Simulation summary

* Sc2YN3(1 0 0) (P21/m, monoclinic), 5.6 Å thick: HSE06 hybrid DFT electron affinity 2.60 eV
* KRb4F5(1 0 0) (I4/mmm, tetragonal), 5.9 Å thick: HSE06 hybrid DFT electron affinity 0.83 eV